Within LAK on r²SCAN geometries, an O atom (bonded to 1 In and 2 Zn; 3.60 Å from the defect) at interstitial H (charge +1; as a hydroxyl; nearest metals Zn at 2.4 Å, In at 2.7 Å, In at 2.9 Å, Zn at 2.9 Å and In at 2.9 Å) in InGaZnO4 in the amorphous phase (remark: such values missed their lab check; a learned potential made the glass; includes a lasting rearrangement of the glass) is found to have a NQCC C_Q for ¹⁷O of 4.84 MHz.